DFT results

* diffusion of the substitutional P–Ni-vacancy pair along the Σ3 (111)[1-10] STGB of CsCl-type NiAl: r2SCAN meta-GGA (remark: not checked against measurements) E_segr vs the same defect in bulk NiAl (<0 = bound) -1.58 eV